Simulation summary

When Mn in an interstitial position (Mn(i)) in zincblende Si0.5Ge0.5 (an ordered alloy, charge +1, spin 2, about C3v symmetry, nucleus: Ge with 4 Si at 2.40 Å, 4.8 Å from the atom with the most spin) is calculated with DD-PBE0 on HSE06 geometries, the spin-up minus spin-down electron count in the atom's Voronoi cell is 0.001 electrons. We ran RPBE + harmonic transition-state theory on rescaled r2SCAN geometries and vibrations on S diffusing interstitially in WC (space group P-6m2, no. 187) (ground state S_C with the C atom pushed out, fast direction lying in (001), p(H2S) = p(H2) = 1 bar, infinite dilution, compound formation suppressed) (remark: not checked against measurements; the small cell strains the saddle, raising its energy; a lower path may have been missed) and found that its log10 permeability in atoms/(m·s) at 100 °C is -118.4, its log10 permeability in atoms/(m·s) at 400 °C is -56.9 and its log10 permeability in atoms/(m·s) at 800 °C is -28.3. We ran ωB97M-V/SMD//B3LYP-D4 on HF-mediated Hf–O bond scission in the HfO2 model cluster Hf(OH)3-OHf(OH)3 in water (1 supplementary explicit water, [etchant] 1 mol/L, the new group coordinating to the metal as the first step) (remark: this method missed its lab check; includes the metal's uptake of water; the metal may hold too few waters; forms with a further bridge, which can be much lower, were left out) and found that its ΔGPC relative to isolated reactants (T = 25 °C) is -37.2 kJ/mol. We ran r2SCAN meta-GGA on a Zn atom (neighbours O at 1.91, 2.00 and 2.05 Å; H at 1.62 Å; nearest metal Zn at 2.82 Å; 1.62 Å from the defect) at an O vacancy holding two H (charge 0; as two H on metals; the missing O was bonded to 2 Ga and 1 Zn; nearest metals Ga at 1.7 Å, Ga at 2.0 Å, Zn at 2.4 Å, Zn at 3.0 Å and Zn at 3.3 Å) in amorphous Ga-Zn oxide (Ga:Zn = 1:1) (remark: not checked against measurements; a learned potential made the glass; with the core hole its sign may differ) and found that its Zn 1s BE shift (initial state only) vs. mean Zn BE of the defect-free film is 0.51 eV and its defect-induced initial-state shift in the Zn 1s binding energy of the same atom is 0.41 eV. When the transition state of the gas-phase ligand exchange Ti(N(CH3)2)4 + SiH2Cl2 → TiH(N(CH3)2)3 + SiHCl2N(CH3)2 (singlet path, step 1 of 2) is calculated with ωB97X-D3(BJ), the r(Si–N) for the bond made in the reaction is 1.87 Å and the Mayer bond order of the new Si–N bond made by the reaction is 0.74. When an O atom (bonded to 2 In and 2 Zn; 3.57 Å from the defect) at an O vacancy (charge 0; the missing O was bonded to 3 In; nearest metals In at 1.9 Å, In at 2.0 Å, In at 2.6 Å, Ga at 2.7 Å and Ga at 3.2 Å) in a-In–Ga–Zn–O with cation ratio In:Ga:Zn = 2:1:3 is calculated with r2SCAN meta-GGA (remark: such values missed their lab check; a learned potential made the glass), the C_Q (e²qQ/h) of ¹⁷O is -1.84 MHz and the quadrupole asymmetry parameter η is 0.56. We ran r2SCAN+rVV10 on the reaction AsH3(g) + Cl* → AsH2* + HCl(g) (exchange with a surface group; the molecule's H atom bonds to the surface group's Cl atom, and the rest of the molecule stays on the surface) at a surface In atom on otherwise clean InSb(110) surface (with an H-terminated Sb neighbour, 1.80 nm² supercell) and found that its zero-point energy correction to the activation energy from the adsorbed state is -0.12 eV, its ZPE(TS) − ZPE(separated reactants) is -0.07 eV, its ZPE shift of the initial-state adsorption energy (before reaction) is 0.05 eV and its ΔE_ZPE of the overall reaction, from separated reactants to separated products is -0.02 eV. When the reaction H2S(g) → S(surface) + H2(g) on iridium (100) surface, bare before adsorption, with 13.6 × 10¹⁴ S atoms/cm² adsorbed (cell area 1.18 nm²) is calculated with r2SCAN+rVV10 (remark: this method missed its lab check; a rebuilt layer, which a real surface needn't reach), the coverage-averaged reaction energy, 0 → this coverage is -1.24 eV. When Si–O bond cleavage in Si(OH)F2-OSiH3 (a cluster model of SiO2) by OH⁻ in aqueous solution (6 added explicit waters, c(etchant) = 1 mol/L, along the associative path) is calculated with PBE0-D3(BJ)/SMD//B3LYP-D4 (remark: this method missed its lab check; the change with temperature is unreliable), the base-10 logarithm of the per-bond Eyring rate in s⁻¹ at 80 °C and an etchant concentration of 1 mol L⁻¹ is 4.7. When the reaction O-AlMeCl* + H2O2 → O-AlCl(OMe)* + H2O (oxidant's insertion; following O-H* + AlMe2Cl → O-AlMeCl* + CH4; the grafted Al is bonded to one O and one OH of the surface) on α-cristobalite SiO2(101) with 4.9 single silanols per nm² (1.63 nm² cell) is calculated with transition-state theory on rev-vdW-DF2//r2SCAN+rVV10 (remark: not checked against measurements; a higher saddle may lie on the way), the log10(k/s⁻¹) from the adsorbed state at 300 °C is 4.0 and the log10(k/s⁻¹) from the adsorbed state at 400 °C is 5.4. When an O atom (neighbours Ga at 1.85 Å (which has 4 O), In at 2.11 Å (5 O), In at 2.12 Å (6 O)) in underdense amorphous InGaZnO4 of density 4.75 g/cm³ (pristine structure from quench run 8, 1 eV line broadening, absolute energy scale set by the measured peak of ZnO) is calculated with r2SCAN with half a core hole (remark: not checked against measurements; a learned potential made the glass), the O K-edge XAS peak cross-section (1st of 2 peaks) is 0.83 Mb and the oxygen K-edge photoabsorption cross section at peak 2 of 2 is 1.01 Mb. We ran r2SCAN+rVV10 on wurtzite AlN with In on 16.7% of the cation sites and La on 16.7% of the cation sites (stress-free, one quasi-random Al32In8La8N48 cell, single domain) (remark: not checked against measurements) and found that its e33 is 1.22 C m⁻², its e31 is -0.59 C m⁻², its e15 is -0.52 C m⁻² and its e31,f is -1.02 C m⁻². When NbC (space group Fm-3m, no. 225) (tensile loading in the [111] direction, uniaxial stress state) is calculated with r2SCAN meta-GGA (remark: past the first instability in r2SCAN), the relative change in volume ΔV/V0 under 12.5% tensile strain is 6.8 %, the relative change in volume ΔV/V0 under 15% tensile strain is 8.4 %, the relative change in volume ΔV/V0 under 17.5% tensile strain is 9.8 %, the relative change in volume ΔV/V0 under 20% tensile strain is 11.2 %, the relative change in volume ΔV/V0 under 22.5% tensile strain is 12.5 % and the relative change in volume ΔV/V0 under 25% tensile strain is 13.6 %. We ran r2SCAN meta-GGA on BAs (space group F-43m) (in compression along [111], other stresses relaxed) (remark: not checked against measurements) and found that its compressive σ_ideal (Cauchy stress, first peak) is 93.4 GPa, its compressive engineering strain at peak stress is 23.1 % and its normalised ideal strength σid/E is 0.273. We ran r2SCAN ΔSCF on r2SCAN+rVV10 geometries on a Ga atom (bonded to 3 C, and to O of the surface) of intact adsorbed GaMe3 on hydroxylated MgO(111) surface with 13.1 bridging OH groups per nm² (adsorbate coverage of 1.09 per nm²) (remark: its lab check passed, but had no case like this; its calibration, in a metal, may not carry over) and found that its Ga 2p3/2 binding energy (referenced to the vacuum level of the adsorbate-free surface, calibrated to one measured line) is 1119.64 eV. When gaseous iPrCp (name: isopropylcyclopentadienyl radical) is calculated with binary-encounter-Bethe (BEB) theory on G0W0 levels//ωB97X-D3(BJ) (remark: not checked against measurements), the electron ionization (EI) cross-section peak energy is 72 eV. We ran r2SCAN meta-GGA on an O atom (bonded to 2 In and 1 Ga; 2.80 Å from the defect) at an O vacancy (charge +2; the missing O was bonded to 4 In; nearest metals In at 2.3 Å, In at 2.5 Å, In at 2.6 Å, Zn at 3.2 Å and In at 3.4 Å) in a-In–Ga–Zn–O with cation ratio In:Ga:Zn = 4:2:3 (remark: not checked against measurements; a learned potential made the glass; without the cell's charged background, about 0.2 eV higher per unit of positive charge; with the core hole its sign may differ) and found that its O 1s BE shift (initial state only) vs. mean O BE of the defect-free film is 0.32 eV and its defect-induced initial-state shift in the O 1s binding energy of the same atom is 0.20 eV. We ran r2SCAN meta-GGA on an O atom (bonded to 2 In and 2 Zn; 3.16 Å from the defect) at interstitial H (charge -1; as H on metal; nearest metals Zn at 1.6 Å, In at 1.9 Å, Ga at 2.5 Å, Ga at 3.0 Å and Ga at 3.4 Å) in amorphous In-Ga-Zn oxide (In:Ga:Zn = 1:1:2) (remark: not checked against measurements; a learned potential made the glass; usually not the lowest form at this charge; includes a lasting rearrangement of the glass; without the cell's charged background, about 0.2 eV higher per unit of positive charge; with the core hole its sign may differ) and found that its O 1s BE shift (initial state only) vs. mean O BE of the defect-free film is 0.01 eV and its defect-induced initial-state shift in the O 1s binding energy of the same atom is 0.10 eV. When an In atom (with a share of the trapped electrons; neighbours O at 2.12, 2.21, 2.23, 2.34 and 2.41 Å; nearest metal In at 2.78 Å; 2.61 Å from the defect) at interstitial H (charge -1; as a hydroxyl; nearest metals Ga at 2.4 Å, Ga at 2.6 Å, In at 2.6 Å, Ga at 2.7 Å and In at 3.0 Å) in non-crystalline In-Ga oxide of metal composition In:Ga = 1:2 is calculated with HSE06 ΔSCF on r2SCAN geometries (remark: not checked against measurements; a learned potential made the glass; metals trap two of the electrons, and in HSE06 such forms are almost never as stable as charge +1; without the cell's charged background, about 0.2 eV higher per unit of positive charge), the In 3d BE shift vs. mean In BE of the defect-free film is -0.33 eV. When a defect pair of C substituting for O and Ca substituting for Hf (CO–CaHf) in monoclinic HfO2 (space group P2_1/c, no. 14) (charge -1, spin 1/2, on the O site with 3 Hf at a mean 2.08 Å, about C1 symmetry, nucleus: O with 3 Hf at 2.05 to 2.09 Å, 2.76 Å from the atom with the most spin) is calculated with HSE06 hybrid DFT, the ¹⁷O Fermi contact term is -12.5 MHz, the ¹⁷O anisotropic hfi parameter (A∥ − a)/2 is -4.60 MHz, the spin-up minus spin-down electron count in the atom's Voronoi cell is 0.029 electrons, the s-projected spin magnetization within the atom's PAW sphere is 0.002 electrons and the l = 1 component of the spin population in the atom's PAW sphere is 0.021 electrons. We ran transition-state theory with Eckart tunneling on ωB97M-V//ωB97X-D3(BJ) (ωB97X-V for some structures) on the gas-phase protolysis MoHCp(CO)3 + CH3OH → MoH(CH3O)(CO)3 + CpH (remark: this method missed its lab check on rates) and found that its high-pressure-limit log₁₀(reaction efficiency per collision) at 100 °C is -27.3, its high-pressure-limit log₁₀(reaction efficiency per collision) at 200 °C is -22.6, its high-pressure-limit log₁₀(reaction efficiency per collision) at 300 °C is -19.5 and its high-pressure-limit log₁₀(reaction efficiency per collision) at 400 °C is -17.3. When He diffusing interstitially in RuSi (space group Pm-3m, no. 221) (exposed to helium at 1 bar, assuming the solute remains dilute and no compound precipitates) is calculated with r2SCAN+rVV10 + harmonic transition-state theory on rescaled r2SCAN geometries and vibrations (remark: not checked against measurements; the barrier differs much at the rougher settings that chose the path), the log10 permeability in atoms/(m·s) at 100 °C is -75.4, the log10 permeability in atoms/(m·s) at 400 °C is -34.4 and the log10 permeability in atoms/(m·s) at 800 °C is -15.4. When a defect pair of N substituting for Se and a vacant Se site (NSe–VSe) in sphalerite ZnSe (defect charge of -1) is calculated with r2SCAN meta-GGA (remark: such values missed their lab check, which had only other elements), the initial-state Zn 2p core-level shift ΔEB with respect to the perfect crystal for the atom at 1.6 Å from the defect centre is -0.24 eV, the Zn 2p ΔBE (initial state, defective minus perfect crystal, 2-atom average at 2.8 Å from the defect center) is -0.74 eV, the Zn 2p ΔBE (initial state, defective minus perfect crystal, 2-atom average at 2.9 Å from the defect center) is -0.15 eV, the Se 3d ΔBE (initial state, defective minus perfect crystal, 2-atom average at 3.2 Å from the defect center) is -0.37 eV, the initial-state Zn 2p core-level shift ΔEB with respect to the perfect crystal for the atom at 3.7 Å from the defect centre is -0.14 eV and the initial-state Zn 2p core-level shift ΔEB with respect to the perfect crystal for the atom at 3.9 Å from the defect centre is -0.65 eV. We ran r2SCAN-D4//ωB97X-D3(BJ) on the gas-phase dissociative electron attachment e⁻ + NiH(iPr-amd) → Ni(iPr-amd)⁻ (rearranged) + H (iPr-amd: N,N'-diisopropylacetamidinato) (remark: not checked against measurements; lacks the spin-orbit correction) and found that its thermodynamic threshold (T = 0 K) is 2.28 eV. We ran ωB97M-V/SMD//B3LYP-D4 with 12 explicit outer waters on [Pt(OH)4(H2O)2](aq) + C6H5N3(aq) = [Pt(C6H5N3)(OH)4(H2O)](aq) + H2O (ligand, in any protonation state: benzotriazole) (remark: not checked against measurements, and ωB97M-V/SMD's mean absolute error on binding constants is 2.5 log units) and found that its base-10 logarithm of the equilibrium constant at 25 °C is 7.4 and its ΔrG° at 25 °C is -42.3 kJ/mol. We ran r2SCAN meta-GGA on a defect pair of Be substituting for Ga and Ga on the As site (BeGa–GaAs) in zincblende GaAs (defect charge of -1) (remark: such values missed their lab check, which had only other elements; one k-point can split like atoms by about 0.3 eV) and found that its initial-state Ga 2p core-level shift ΔEB with respect to the perfect crystal for the atom at 1.6 Å from the defect centre is -1.02 eV, its Ga 2p ΔBE (initial state, defective minus perfect crystal, 3-atom average at 3.1 Å from the defect center) is -0.84 eV, its Ga 2p ΔBE (initial state, defective minus perfect crystal, 2-atom average at 4.1 Å from the defect center) is -0.19 eV and its Ga 2p ΔBE (initial state, defective minus perfect crystal, 3-atom average at 4.9 Å from the defect center) is -0.10 eV. We ran r2SCAN+rVV10 on a short-circuited thin-film capacitor of (001)-oriented P4mm PbTiO3 contacted by the SrO planes of two SrRuO3(001) electrodes (17 cation planes thick, ending in TiO2, cubic perovskite SrRuO3 strained to fit the film, abrupt single-domain model, with Nb in place of all the outermost cations at its top interface, polarized away from the top interface, reached by spontaneous reversal from the opposite polarity) (remark: not checked against measurements; carriers spilled into the film in r2SCAN+rVV10, so barriers and fields reflect a pinned band edge, not the interface) and found that its out-of-plane zero-field polarization of the structure at the film center is 82.1 μC/cm2. When a defect pair of N substituting for O and a vacant O site (NO–VO) in zircon-type ZrSiO4 (charge 0, spin 1/2, about Cs symmetry, nucleus: Si with 2 O at 1.63 Å and 1 N at 1.64 Å, with the most spin) is calculated with HSE06 hybrid DFT (remark: this charge is never the stable one), the spin-up minus spin-down electron count in the atom's Voronoi cell is 0.452 electrons, the s-projected spin magnetization within the atom's PAW sphere is 0.031 electrons, the l = 1 component of the spin population in the atom's PAW sphere is 0.097 electrons and the d-orbital spin population in the atom's PAW sphere is 0.025 electrons. We ran LDA + Kubo-Greenwood on PBEsol geometries on P randomly substituted for Al in AlNi (space group Pm-3m, no. 221) (6.1 defects per 100 lattice sites, i.e. 12% of the Al sublattice, static lattice, directionally averaged) and found that its electrical resistivity in the T → 0 limit is 22.4 μΩ cm and its residual resistivity per unit defect concentration is 3.7 μΩ cm per % of sites. When the gas-phase abstraction In(CH3)3 + O → In(CH2)(CH3)2 + OH is calculated with ωB97X-D3(BJ), the ΔSr(T = 298 K, P = 1 bar) is 28.2 J/(mol K) and the ΔZPE of reaction is -11.3 kJ/mol. We ran PBEsol on HSE06 geometries on a defect pair of C substituting for O and Mg substituting for Zr (CO–MgZr) in m-ZrO2 (charge -1, spin 1/2, on the O site with 3 Zr at a mean 2.09 Å, about C1 symmetry, nucleus: O with 3 Zr at 2.04 to 2.13 Å, 2.81 Å from the atom with the most spin) (remark: this charge is never the stable one; the sign means little, as η is near 1) and found that its ¹⁷O quadrupole coupling constant is 0.71 MHz. We ran HSE06 hybrid DFT on a defect pair of Ca substituting for Al and Mg substituting for Al (CaAl–MgAl) in sapphire (Al2O3) (charge -1, spin 1/2, about C1 symmetry, nucleus: Al with 6 O at 1.82 to 1.98 Å, 1.92 Å from the atom with the most spin) (remark: the isotropic part lacks core polarization) and found that its smallest-magnitude principal component of A(²⁷Al) is -15.7 MHz, its intermediate-magnitude principal value of the ²⁷Al hyperfine tensor is -17.0 MHz and its largest-magnitude principal value of the ²⁷Al hyperfine tensor is -18.0 MHz.